Calculated properties

a free-standing (111) slab of cubic (Fm-3m) ZrO₂ with 5 cation layers (biaxial ε of +3%, bare, symmetry-restricted) was studied in r2SCAN+rVV10 (remark: not checked against measurements), where its energy of the equally strained crystal that it was cut from relative to the bulk monoclinic (P21/c) phase without strain equals 192.2 meV per cation.